According to ωB97X-D3(BJ), gaseous AlCl2(dmp)⁻ (doublet, anion of: dichloro(3-dimethylaminopropyl)aluminium) (remark: the ion is at best metastable) has a maximum Hirshfeld atomic spin population for Cl of 0.09 and a Hirshfeld spin population on the 3-dimethylaminopropyl ligand of 0.20. At the PBE0-D3(BJ)/SMD//B3LYP-D4 level, the aqueous oxidation of the Si-H bond of Si(AsH2)(SiH3)(OH)-H (a cluster model of silicon with arsenic) by H2O2 (3 further explicit waters, etchant at 1 mol/L, multistep oxidation) (remark: this method missed its lab check; the change with temperature is unreliable) shows a per-bond log10 TST rate (rate in s⁻¹) for 1 M etchant at T = 80 °C of -4.5. At the r2SCAN on r2SCAN+rVV10 geometries level, B_Al substitutional defect at the 180° DW on (21-30) in wz-AlN (an IDB* with a kink every 2½ cells, whose step moves those kinks, charge 0, one defect per 82 Å² of wall) (remark: not checked against measurements) shows a binding energy of the defect to the domain wall, positive for attraction of 0.223 eV and an absolute difference in defect energy between the two domains of 0.000 eV. According to DLPNO-CCSD(T)/CBS//B3LYP-D4 plus ωB97M-V/SMD solvation, HF2⁻-induced Si–C bond scission in Si(OSiH3)3–CH3 (low-k OSG cluster model) in aqueous solution (3 further explicit waters, etchant at 1 mol/L, associative path) (remark: this method missed its lab check) has a ΔG‡(25 °C, largest rise from reactants or any earlier minimum) of 168.8 kJ mol⁻¹ and a per-bond log10 TST rate (rate in s⁻¹) for 1 M etchant at T = 25 °C of -16.8. According to rev-vdW-DF2, iridium cluster (n = 5) on a monolayer MoS2 support (lowest form found, unreacted with the surface) (remark: the same calculation in r2SCAN+rVV10 missed its lab check; rests on an intact structure that is metastable against reacting with the surface; the program warned about an electronic state) has a ΔE of fission into supported clusters of size 3 and 2 of 3.34 eV. According to RPBE//rev-vdW-DF2, CHCHCHCHC* → CHCHCHCH* + C* on Si-terminated tetragonal MoSi2(112) (remark: the surface itself rearranges; the barrier may be too low, as DFT didn't follow the whole path; the saddle is mainly another motion than the bond's breaking) has an activation energy (Ea) relative to the adsorbed reactant state of 2.25 eV. At the r2SCAN+rVV10 level, a free-standing ZrO2 slab (parent phase: polar orthorhombic Pca21, orientation: (100), cation layers: 4) (polar axis c, in-plane lattice relaxed, with areas as cut, bare) (remark: the same calculation in HSE06 missed its lab check; the k-mesh can miss a band edge) shows a bulk-referenced IP of the surface with the higher vacuum energy of 8.27 eV and an IE from the bulk valence band edge (lower-E_vac face) of 7.89 eV. According to HSE06 on r2SCAN geometries, an In atom (bonded to 5 O and 1 H; to 6 O without the defect; 2.09 Å from the defect) at an O vacancy holding one H (charge -1; as H on metal; the missing O was bonded to 1 In and 2 Ga; nearest metals In at 1.5 Å, Ga at 1.7 Å, Ga at 2.7 Å, Ga at 3.5 Å and In at 3.7 Å) in amorphous ternary oxide containing indium and gallium in a mole ratio of 1 to 1 (remark: such values missed their lab check, which had only other elements; a learned potential made the glass; metals trap two of the electrons, and in HSE06 such forms are almost never as stable as charge +1) has a QCC C_Q for In-115 of 227 MHz. At the RPBE level, Ge at the [-111] Σ13 (431) symmetric tilt grain boundary in bcc Mo (one solute atom per 1.01 nm²) (remark: only its sign in r2SCAN was checked against measurements) shows a Rice-Wang embrittlement energy per solute atom, signed negative for embrittlers and positive for cohesion enhancers, solute at its lowest-energy site on either fracture surface of -1.32 eV. At the harmonic transition-state theory on rev-vdW-DF2 level, CoO_ads → Co_ads + O_ads on the (0001) surface of cobalt (remark: this method missed its lab check on barriers; the saddle has no imaginary mode on a rigid slab) shows a decadic logarithm of the forward rate coefficient in s⁻¹ at 200 °C of 11.9, a decadic logarithm of the forward rate coefficient in s⁻¹ at 300 °C of 12.0, a decadic logarithm of the forward rate coefficient in s⁻¹ at 400 °C of 12.0 and a log10(k_rev/s⁻¹) at 300 °C, per site at unit coverages of 9.9. According to DFT-HSE06, rock-salt HfN (remark: not checked against measurements) has a ρ₀λ figure of merit in the constant-mean-free-path approximation of 6.61 ×10⁻¹⁶ Ω m². According to r2SCAN+rVV10, an N atom (bonded to 2 C and Zr, and to Si of the surface; one of 3 alike) of intact adsorbed Zr(NEtMe)4 on (111)-oriented CoSi2 with a bare surface ending in the atomic planes Si, Co, Si (coverage 0.91 per nm²) has a min. N-C bond distance of 1.48 Å, a N-C bond length (max) of 1.50 Å, a bonded N–Zr distance of 2.34 Å, a N(adsorbate)-Si(surface) bond distance of 1.87 Å and a height z (z = 0 at the top heavy atom of the adsorbate-free surface) of 2.0 Å.